DFT results

AgTlSSe (I212121, #24) was studied in DFT (PBEsol) (remark: without LO-TO splitting), where its top zone-centre optical mode equals 259 cm⁻¹.
MoCu2 (I4/mmm, #139) was studied in vdW-DF-C09 (remark: without LO-TO splitting), where its top zone-centre optical mode equals 243 cm⁻¹.
CuAsS (Pmn21, #31) was studied in DFT (PBEsol) (remark: without LO-TO splitting), where its top zone-centre optical mode equals 347 cm⁻¹.
PtNi5 (P-6m2, #187) ((0001) in-plane biaxial strain of +1.5%) was studied in PET-OMat-S (machine-learned potential) (remark: without LO-TO splitting), where its top zone-centre optical mode equals 281 cm⁻¹.
Ga4BP4Sb (R3m, #160) was studied in PET-OMAD-S (machine-learned potential) (remark: without LO-TO splitting), where its top zone-centre optical mode equals 575 cm⁻¹.
K2O (P42/mnm) was studied in PET-OMAD-S (machine-learned potential) (remark: without LO-TO splitting), where its top zone-centre optical mode equals 269 cm⁻¹.
Ti3Ru3C2N4 (P3m1) was studied in MACE-MPA-0 (machine-learned potential) (remark: without LO-TO splitting), where its top zone-centre optical mode equals 537 cm⁻¹.
Pt3Ni2Au (P4/mmm, #123) (under an applied pressure of 10 GPa) was studied in DFT (r2SCAN) (remark: doubtful; without LO-TO splitting), where its top zone-centre optical mode equals 264 cm⁻¹.
Within HSE12s, W2Ga (I4/mcm, #140) (remark: without LO-TO splitting) is found to have a top zone-centre optical mode of 348 cm⁻¹.
Within DFT (r2SCAN), Pt4AlGa3Ge4 (P-43m, #215) (under uniaxial strain of +2% in the [001] direction) (remark: without LO-TO splitting) is found to have a top zone-centre optical mode of 276 cm⁻¹.
Hf2SnS2Se4 (P3m1, #156) ((0001) in-plane biaxial strain of -1.5%) was studied in rVV10 (remark: without LO-TO splitting), where its top zone-centre optical mode equals 316 cm⁻¹.
Within MACE-MPA-0 (machine-learned potential), Pt4NiAu (P4/mmm, #123) (remark: without LO-TO splitting) is found to have a top zone-centre optical mode of 224 cm⁻¹.